{"formula": "nitrogen-doped polar orthorhombic Hf0.5Zr0.5O2 (space group Pca2_1), N on 6.25% of anion sites, compensating V_O on 3.12% of O sites", "case": "mechanically free, single SQS configuration Hf16Zr16O58N4, uniform polarization flip, spacer layers turn polar and polar layers turn into spacers", "xc": "r2SCAN", "remark": "the same calculation in r2SCAN+rVV10 missed its lab check; real films switch at far lower fields", "intrinsic coercive field from the path's steepest slope (forward) [MV/cm]": 5.9, "intrinsic coercive field from the path's steepest slope (backward) [MV/cm]": 3.1}
{"formula": "an O vacancy near the interface of amorphous ZrO2 on amorphous Al2O3", "case": "5.2 Å into the amorphous Al2O3 from interface 2, at a site bonded to 3 Al, Fermi level at the VBM of amorphous ZrO2, against O2 molecules", "xc": "r2SCAN", "remark": "one site in one model; not checked against measurements", "formation energy (charge +1) [eV]": 3.63, "formation energy (charge 0) [eV]": 6.42}
{"formula": "beta-Si3N4", "sg": "P63/m", "case": "Y on Si's site, charge -2, spin 1/2, about Cs symmetry, nucleus: Si with 4 N at 1.62 to 1.76 Å, 3.07 Å from the atom with the most spin, mean of 2 alike", "xc": "DD-PBE0 on HSE06 geometries", "remark": "this charge is never the stable one", "net spin on the atom (in its Voronoi cell) [electrons]": 0.013}
{"formula": "zinc-blende gallium(III) phosphide", "sg": "F-43m, cubic", "case": "N–O defect pair (N_P–O_P), lowest-energy structure taken separately for each charge", "xc": "HSE06", "remark": "not checked against measurements", "change in formation energy at a hydrostatic volume change of -1.5% (charge -1, Fermi level at the valence band top) [meV]": -305, "change in formation energy at a hydrostatic volume change of +1.5% (charge -1, Fermi level at the valence band top) [meV]": 286, "change in formation energy at -2% biaxial strain in the (001) plane in the most favourable orientation (charge -1, Fermi level at the valence band top) [meV]": -804, "change in formation energy at +2% biaxial strain in the (001) plane in the most favourable orientation (charge -1, Fermi level at the valence band top) [meV]": 170, "change in formation energy at -1% strain under uniaxial stress along [110] in the most favourable orientation (charge -1, Fermi level at the valence band top) [meV]": -228, "change in formation energy at +1% strain under uniaxial stress along [110] in the most favourable orientation (charge -1, Fermi level at the valence band top) [meV]": -20}
{"formula": "CH3CH2OH* → CH2CH2OH* + H* on Rh(111) already carrying 9.9 × 10¹⁴ CO/cm²", "case": "surface cell area 1.01 nm²", "xc": "optB88-vdW//rev-vdW-DF2", "remark": "the same calculation in rev-vdW-DF2 missed its lab check on clean surfaces' barriers; any barrier to entering the layer is left out", "energy of the transition state relative to the gas-phase reactant [eV]": 0.32}
{"formula": "ZnInGaO4 (indium gallium zinc oxide)", "sg": "R3m, rhombohedral", "case": "As atom occupying a Zn lattice site (As_Zn), ordered structure, charge state +3, phonon-carrier scattering neglected, defect concentration 1×10²⁰ cm⁻³, directionally averaged", "xc": "PBEsol (partly with r2SCAN force constants) + T-matrix and Boltzmann transport", "remark": "the same calculation in r2SCAN missed its lab check on dopants that give free carriers; the defect's scattering is probably a little low; the real, disordered material conducts heat much less well", "lattice thermal conductivity at 200 K [W/(m K)]": 25.4, "lattice thermal conductivity at 400 K [W/(m K)]": 12.4, "lattice thermal conductivity at 600 K [W/(m K)]": 8.33}
{"formula": "substitutional F on the O site in amorphous Ga-Zn-O (Ga:Zn = 1:5)", "case": "E_F = E_C, relative to ½F2 and ½O2, O site with Zn neighbors at 1.93, 1.95, 1.95 and 2.02 Å in the pristine host", "xc": "HSE06", "remark": "a learned potential made the glass; not checked against measurements; one site in one model; the ion has left its site, so it's more like an interstitial near a neutral vacancy", "formation energy (charge -1) [eV]": 0.21}
{"formula": "bulk LaF3", "sg": "P-3c1", "case": "etch reaction LaF3(s) + DME(g) → LaF3(DME)(g) (DME = 1,2-dimethoxyethane)", "xc": "RPBE//r2SCAN+rVV10", "remark": "only r2SCAN+rVV10 has a lab check's verdict", "overall reaction energy per atom removed [eV]": 1.51}
{"formula": "CNH2/t-WSi2(112) (Si-terminated)", "xc": "r2SCAN+rVV10//rev-vdW-DF2", "remark": "the same calculation in rev-vdW-DF2 missed its lab check", "formation energy (against CH4(g), NH3(g) and H2(g)) [eV]": 1.76}
{"formula": "solid Zr(C5H5)2(CH6B)2 (CH6B has SMILES [BH3-]C)", "case": "molecular crystal, space group Pna21, 4 formula units per primitive cell", "xc": "r2SCAN+rVV10//rev-vdW-DF2", "remark": "the same calculation in rev-vdW-DF2 missed its lab check on differences between like compounds", "static sublimation energy (no vibrations) [kJ/mol]": 121.8, "sublimation enthalpy at 298 K (estimated as the static energy minus 2RT) [kJ/mol]": 116.8}
{"formula": "pair of neutral Ne and Sb atoms in vacuum", "case": "lowest electronic state found, head-on collision, vs. center-of-mass energy", "xc": "scalar-relativistic r2SCAN", "remark": "not checked against measurements", "distance of closest approach (at 1000 eV) [Å]": 0.500, "distance of closest approach (at 3000 eV) [Å]": 0.3309}
{"formula": "amorphous HfO2 with 6.7 OH per nm²", "case": "reaction [C2H3O2]* + HfCp2Me2 → Me* + [C2H3O2]Hf(C5H5)2Me* (HfCp2Me2 = bis(cyclopentadienyl)dimethylhafnium) at a full inhibitor layer of acetic acid (bound by AcOH + OH* → C2H3O2* + H2O; 6.7 per nm²), less one molecule per cell,, 1.19 nm² cell, gas at 10 Pa", "xc": "transition-state theory on r2SCAN+rVV10", "remark": "not checked against measurements; an unconfirmed saddle; one patch of a glass that a learned potential made; the product can fall back, so it assumes a further step that takes 1 s; with estimated vibrations", "log10 of the net rate per site in s⁻¹, ignoring competing reactions (150 °C)": -22.5, "log10 of the net rate per site in s⁻¹, ignoring competing reactions (250 °C)": -21.1, "log10 of the net rate per site in s⁻¹, ignoring competing reactions (350 °C)": -20.2}
{"formula": "Cu(acac)2 adsorbed on Al-terminated θ-CuAl2(001) precovered with 21.9 Cu per nm²", "case": "1.83 nm² cell, acac: acetylacetonate", "xc": "RPBE//rev-vdW-DF2", "remark": "the same calculation in rev-vdW-DF2 missed its lab check on clean surfaces; the surface itself rearranges; the layer rearranges into a lower form than its reference; an adsorbed state may be short-lived; it may split as it lands; the layer is metastable", "adsorption energy (negative if bound) [eV]": -0.84}
{"formula": "the aqueous cleavage of the Ge-O bond of Ge(OH)F2-OGe(OH)3 (a cluster model of GeO2) by water", "case": "3 further explicit waters, in pure water, an alternative to the lowest path found, associative path", "xc": "PBE0-D3(BJ)/SMD//B3LYP-D4", "remark": "this method missed its lab check", "Gibbs energy barrier at 25 °C (largest rise from the reactants or any minimum reached first) [kJ/mol]": 32.5}
{"formula": "rocksalt MgO with 4 Mg replaced by Be in a supercell of 16 formula units", "case": "one special quasirandom structure, (001) epitaxial film, biaxial misfit strain 0%, P1", "xc": "r2SCAN+rVV10", "remark": "not checked against measurements", "effective coordination number of Mg": 5.8, "largest displacement of Mg from its ideal site [Å]": 0.25, "largest displacement of O from its ideal site [Å]": 0.30}
{"formula": "breakdown of IrH(PF3)2 already adsorbed on Al/Ir-terminated IrAl(110) into IrH(PF3)* and PF3*", "xc": "RPBE//rev-vdW-DF2", "remark": "this method puts whole depositions too far uphill", "reaction energy (each species adsorbed separately) [eV]": -0.24}